hexagonal Na2K (P63/mmc)
functional: DFT-PBEsol
remark: without LO-TO splitting
ω_max(Γ): 146 cm-1